Calculated properties

1. Sc3Ag4Zn2 in Cccm: r²SCAN+rVV10 bulk modulus 89 GPa
2. Ga2Se in P-3m1: r²SCAN+rVV10 bulk modulus 48 GPa
3. Fe8Co2Ga in C2/m: r2SCAN bulk modulus 175 GPa
4. Ag2SiS3 in Cc: r²SCAN+rVV10 bulk modulus 46 GPa
5. MgNiP in Pnma: r2SCAN bulk modulus 128 GPa
6. LuZnAsO in P4/nmm: r2SCAN bulk modulus 87 GPa
7. Zr4FePt in I422: r2SCAN bulk modulus 124 GPa
8. Zr3AlC2 MAX phase in P63/mmc: r2SCAN bulk modulus 150 GPa
9. Bi4As3Se in Pm: r²SCAN+rVV10 bulk modulus 46 GPa
10. TiMoS3 in P21/m: r2SCAN bulk modulus 95 GPa
11. Ba2Ti11O24 in P1: r²SCAN+rVV10 bulk modulus 132 GPa
12. BaLaSn in I4/mmm: PBEsol bulk modulus 30 GPa
13. Zr2Mn3Ir in P63/mmc: r2SCAN bulk modulus 121 GPa
14. LiNi4O5 in I4/m: r2SCAN bulk modulus 187 GPa
15. SrLaO2Br in Cmcm: r2SCAN bulk modulus 37 GPa
16. ScTa3N4 in Pm-3m: r2SCAN bulk modulus 322 GPa
17. CoRh2O4 in Fd-3m: r²SCAN+U bulk modulus 201 GPa
18. AuAsS in P21: r²SCAN+rVV10 bulk modulus 32 GPa
19. Sc4CoTe in Pnma: r²SCAN+rVV10 bulk modulus 75 GPa
20. Sr2SbCl in I41/amd: r2SCAN bulk modulus 28 GPa
21. Li2HfS3 in C2/m: r2SCAN bulk modulus 52 GPa
22. MgAg2In3 in P-4m2: r2SCAN bulk modulus 57 GPa
23. GaOF in Pmn21: r2SCAN bulk modulus 169 GPa
24. LaMg2Bi2 in P-3m1: r²SCAN+rVV10 bulk modulus 47 GPa
25. Hf3Al in P63/mmc: r2SCAN bulk modulus 113 GPa
26. Zr6AgIn in Fm-3m: r2SCAN bulk modulus 101 GPa
27. LiMg6 in P63/m: r2SCAN bulk modulus 36 GPa
28. ScInTe3 in Pnma: r2SCAN bulk modulus 16 GPa
29. CsAgNpS3 in Cmcm: r²SCAN+rVV10 bulk modulus 37 GPa
30. Ru2CuAl3 in Cmmm: r2SCAN bulk modulus 190 GPa
31. CaSb4Te7 in P-3m1: r²SCAN+rVV10 bulk modulus 32 GPa
32. ScNi3Si2 in Pmmn: r2SCAN bulk modulus 169 GPa